{"compound": "BaCuBi", "space_group": "P-6m2", "system": "(11-20) surface, 9.3 Å film", "method": "r2SCAN+SOC", "ionization potential (IP) [eV]": 3.17}
{"compound": "Ca3N2", "space_group": "C2/m", "system": "(100) surface, 12.1 Å film", "method": "HSE12s", "electron affinity (EA) [eV]": 1.76}
{"compound": "MnCoP₆", "space_group": "C2/m, monoclinic", "system": "neutral Mn vacancy, supercell size: 32 atoms", "method": "HISS", "electronic density of states near the Fermi level (within about 0.4 eV) [states/eV per atom]": 0.116, "near-EF spin polarization [%]": -13.76, "total spin magnetic moment of the cell [μB]": 8.215, "maximum atom-resolved spin moment [μB]": 3.464}
{"compound": "Li₄Ba₂AsP₃", "space_group": "Amm2, orthorhombic", "method": "DFT (r2SCAN)", "mh* (harmonic average over directions) [m₀]": 0.449, "Hill shear modulus [GPa]": 40.05, "E_Hill [GPa]": 92.67, "highest Γ-point phonon frequency of the simulation cell [cm^-1]": 398.1, "enthalpy of mixing ΔH_mix from the I4/mmm end members Li₂BaAs₂ and Li₂BaP₂ [meV per atom]": 4.669, "isotropic Poisson ratio (VRH)": 0.157}
{"compound": "Rb2TaCl6", "space_group": "Fm-3m", "system": "(111) surface, 23.0 Å film", "method": "DFT-PBEsol", "electronic density of states near the Fermi level (within about 0.2 eV) [states/eV per atom]": 1.024}
{"compound": "CsRbInBiI₆", "space_group": "R3, rhombohedral", "method": "AM05", "remark": "doubtful: it includes the strain energy of another functional's geometry", "enthalpy of mixing ΔH_mix from the R3 end members Cs₂InBiI₆ and Rb₂InBiI₆ [meV per atom]": 0.809}
{"compound": "LaSc₂Ni (1 1 0)", "space_group": "P4/mmm, tetragonal", "system": "d_slab = 6.9 Å", "method": "DFT-PBEsol", "electronic density of states near the Fermi level (within about 0.2 eV) [states/eV per atom]": 1.708}
{"compound": "Hf₅Ru₄In", "space_group": "P4/mmm, tetragonal", "method": "PET-OMat-S (machine-learned potential)", "remark": "without LO-TO splitting", "highest optical phonon frequency at Γ [cm^-1]": 205}
{"compound": "Sc3RhCu2", "system": "(10-10) film, about 8 Å thick ({211} on the underlying cubic axes), with Au for the outermost Cu", "method": "hybrid DFT (HSE06)", "E_vac − EF [eV]": 3.55}
{"compound": "Co₂Ni₃", "space_group": "I4/mmm, tetragonal", "measured": "Co0.4Ni0.6 (alloy, Fm-3m): Young's modulus = 199.07 GPa (film, electrodeposited)", "method": "EAM (force field)", "Hill shear modulus [GPa]": 90.75, "E_Hill [GPa]": 234.5, "elastic stiffness coefficient c11 [GPa]": 286.6, "elastic stiffness coefficient c12 [GPa]": 111.1, "elastic stiffness coefficient c13 [GPa]": 142.2, "elastic stiffness coefficient c33 [GPa]": 342.4}
{"compound": "W₂Pd", "space_group": "P4/nmm, tetragonal", "method": "DFT-PBEsol", "V/N [Å^3/atom]": 15.3}
{"compound": "Sr₂V₂O₇", "system": "(110)-cut slab, around 12 Å in thickness, indices relative to the ordered structure's axes", "method": "DFT-PBEsol", "ionization potential (IP) [eV]": 6.16}
{"compound": "Ag₄Cu₃Al", "space_group": "R3m, rhombohedral", "method": "DFT (LDA)", "electronic density of states near the Fermi level (within about 0.2 eV) [states/eV per atom]": 0.288}
{"compound": "SrBi₂O₄", "space_group": "R3̄m, rhombohedral", "system": "Sn at the Bi position, 1/8 substitution", "method": "DFT (LDA)", "remark": "doubtful: the moment doesn't fit the electron count, so bands are partly filled on this k-mesh", "total spin magnetic moment of the cell [μB]": 0.555, "maximum atom-resolved spin moment [μB]": 0.052}
{"compound": "Y2Cu3Zn4Al", "space_group": "P-4m2", "system": "neutral Al interstitial, 40-atom cell, from the pure elements", "method": "DFT (r2SCAN)", "formation enthalpy [eV]": 0.62}
{"compound": "VW3N4", "space_group": "Pmm2", "system": "neutral W vacancy (site 2 of 3), 32-atom cell", "method": "EV93", "electronic density of states near the Fermi level (within about 0.4 eV) [states/eV per atom]": 0.412}
{"compound": "Cu₂Al₃", "space_group": "P3̄m1, trigonal", "method": "TM", "electronic density of states near the Fermi level (within about 0.4 eV) [states/eV per atom]": 0.258}
{"compound": "HfTi3C2N2", "space_group": "P4mm", "system": "(110) surface, 4.4 Å film", "method": "SevenNet-l3i5 (machine-learned potential)", "surface energy σ [J m-2]": 1.41}
{"compound": "TaRu₂In", "space_group": "Fm3̄m, cubic", "method": "DFT (r2SCAN)", "V/N [Å^3/atom]": 15.9}
{"compound": "vacancy-ordered double perovskite Rb₂ZrCl₆", "system": "neutral interstitial H, 36-atom cell, μi = μi(pure element)", "method": "MACE-MPA-0 (machine-learned potential)", "formation enthalpy [eV]": 1.19}
{"compound": "CdSn₅S₆", "space_group": "C2/m, monoclinic", "method": "DFT (r2SCAN)", "mh* (harmonic average over directions) [m₀]": 0.265}
{"compound": "U₃Ru₂RhSn₃", "space_group": "P6̄, hexagonal", "method": "PBEsol+SOC", "computed VBM–CBM gap [eV]": 0.00}
{"compound": "RuSnPb", "space_group": "Ima2, orthorhombic", "method": "BLYP", "electronic density of states near the Fermi level (within about 0.4 eV) [states/eV per atom]": 0.955, "enthalpy of mixing ΔH_mix from the I4/mcm end members RuSn₂ and RuPb₂ [meV per atom]": 14.36}
{"compound": "wurtzite-stannite Ag₂HgSnS₄", "system": "vanadium at the Sn position, 1/4 substitution", "method": "DFT (r2SCAN)", "substitutional energy [eV]": -1.25}